Computed values

TaW4SiB2 [C2/m, #12], non-spin-polarized by PBE -> atomic volume 13.0 Å³ per atom